Calculated properties

| Compound | Space group | Case | Method | Result |
|---|---|---|---|---|
| AlGaIn₂Sb₄ | P3m1 | (112̄0)-oriented surface, 11.2 Å thin film | GGA-PBEsol | mean distance to the nearest neighbour 2.701 Å; distance between the film's outermost nuclei 9.759 Å; shortest distance between two atoms 2.612 Å |
| BiSnCu₂ | P6̄m2 | (112̄0)-oriented surface, 6.4 Å thin film | GGA-PBEsol | mean distance to the nearest neighbour 2.602 Å; distance between the film's outermost nuclei 4.533 Å; shortest distance between two atoms 2.491 Å |
| ZrSiTe | P4/nmm | (100)-oriented surface, 14.9 Å thin film | GGA-PBEsol | mean distance to the nearest neighbour 2.724 Å; distance between the film's outermost nuclei 13.37 Å; shortest distance between two atoms 2.483 Å |
| GaAlO3 | - | (100) film, about 12 Å thick (on the ordered crystal's own axes), with Sc for the outermost Al | GGA-PBE | mean distance to the nearest neighbour 1.874 Å; height between the outermost atoms 10.33 Å; distance from a replaced site to the nearest atom of the rest of the film 2.034 Å |
| ThPd | Pnma | (001) surface, 8.7 Å film | r2SCAN meta-GGA | mean distance to the nearest neighbour 2.886 Å; distance between the film's outermost nuclei 7.273 Å; shortest distance between two atoms 2.846 Å |
| ordered WS₀.₅Se₁.₅ | Pmc2₁ | atomically thin sheet, 2 layers thick | r²SCAN+D3(BJ) | mean distance to the nearest neighbour 2.468 Å; height between the outermost atoms 9.882 Å; mean spacing of the layers 6.497 Å |
| alpha-quartz GeO₂ | - | (0001)-oriented surface, 9.5 Å thin film | GGA-PBEsol | mean distance to the nearest neighbour 1.744 Å; distance between the film's outermost nuclei 7.100 Å; shortest distance between two atoms 1.736 Å |
| rutile TiO₂ | P4₂/mnm | (001)-oriented surface, 7.4 Å thin film | GGA-PBEsol | mean distance to the nearest neighbour 1.861 Å; distance between the film's outermost nuclei 5.892 Å; shortest distance between two atoms 1.796 Å |
| geikielite (TiMgO₃) | R3̄ | (0001)-oriented surface, 18.5 Å thin film | GGA-PBEsol | mean distance to the nearest neighbour 1.894 Å; distance between the film's outermost nuclei 16.57 Å; shortest distance between two atoms 1.838 Å |
| T′-phase CuLa₂O₄ | - | (100)-oriented surface, 9.9 Å thin film | GGA-PBEsol | mean distance to the nearest neighbour 2.135 Å; distance between the film's outermost nuclei 8.061 Å; shortest distance between two atoms 1.860 Å |
| Co | - | slab cut parallel to the (111) plane, thickness ~14 Å, Ni replacing the outermost Co atoms | GGA-PBE | mean distance to the nearest neighbour 2.472 Å; height between the outermost atoms 12.11 Å; distance from a replaced site to the nearest atom of the rest of the film 2.464 Å |
| SnPb₄Se₅ | R3̄m | (112̄0)-oriented surface, 8.7 Å thin film | GGA-PBE | mean distance to the nearest neighbour 2.861 Å; distance between the film's outermost nuclei 6.525 Å; shortest distance between two atoms 2.783 Å |
| MoCo | - | (101) film, about 8 Å thick ({111} on the underlying cubic axes), with Ni for the outermost Co | GGA-PBEsol | mean distance to the nearest neighbour 2.530 Å; height between the outermost atoms 6.336 Å; distance from a replaced site to the nearest atom of the rest of the film 2.531 Å |
| Al₂NP | R3m | (112̄0)-oriented surface, 8.6 Å thin film | GGA-PBEsol | mean distance to the nearest neighbour 1.984 Å; distance between the film's outermost nuclei 7.987 Å; shortest distance between two atoms 1.814 Å |
| rhombohedral graphite (C) | - | atomically thin sheet, 3 layers thick | rev-vdW-DF2 | mean distance to the nearest neighbour 1.423 Å; height between the outermost atoms 6.662 Å; mean spacing of the layers 3.331 Å |
| HfZr2N3 | P-3m1 | (10-10) surface, 11.1 Å film | GGA-PBEsol | mean distance to the nearest neighbour 2.164 Å; distance between the film's outermost nuclei 9.795 Å; shortest distance between two atoms 2.018 Å |
| Bi₂Te₂Se | R3̄m | atomically thin sheet, 2 layers thick | PBE+D3(BJ) | mean distance to the nearest neighbour 3.054 Å; height between the outermost atoms 17.21 Å; mean spacing of the layers 9.966 Å |
| Cr₂SbBr₂I | Pmm2 | atomically thin sheet, 1-layer-thick film | rev-vdW-DF2 | mean distance to the nearest neighbour 2.592 Å; height between the outermost atoms 5.954 Å; lattice constant a 3.588 Å; lattice constant b 5.658 Å |
| Pt₃Cs₂S₂Se₂ | Fmm2 | (110)-oriented surface, 11.2 Å thin film | GGA-PBEsol | mean distance to the nearest neighbour 2.594 Å; distance between the film's outermost nuclei 9.637 Å; shortest distance between two atoms 2.230 Å |
| Bi₂Sb₂Te₃Se₃ | - | atomically thin sheet | GGA-PBE | mean distance to the nearest neighbour 2.900 Å; height between the outermost atoms 7.672 Å; lattice constant a 4.236 Å; lattice constant b 7.332 Å; mean distance from Te to its 3 nearest neighbours 3.083 Å; mean distance from Se to its 3 nearest neighbours 2.927 Å |
| Ga₃Se₂S | - | atomically thin sheet | GGA-PBE | mean distance to the nearest neighbour 2.419 Å; height between the outermost atoms 4.907 Å; lattice constant a 6.509 Å; mean distance from Se to its 3 nearest neighbours 2.497 Å; mean distance from S to its 3 nearest neighbours 2.380 Å |
| Co₂CSe | Pmn2₁ | (100)-oriented surface, 7.0 Å thin film | GGA-PBE | mean distance to the nearest neighbour 1.932 Å; distance between the film's outermost nuclei 7.000 Å; shortest distance between two atoms 1.776 Å |
| ordered Zr₀.₅Ti₀.₅N | Pmmn | (100)-oriented surface, 4.6 Å thin film | GGA-PBE | mean distance to the nearest neighbour 2.021 Å; distance between the film's outermost nuclei 3.068 Å; shortest distance between two atoms 1.932 Å |
| ZnCdSeTe | R3m | (112̄0)-oriented surface, 6.4 Å thin film | GGA-PBEsol | mean distance to the nearest neighbour 2.495 Å; distance between the film's outermost nuclei 4.647 Å; shortest distance between two atoms 2.373 Å |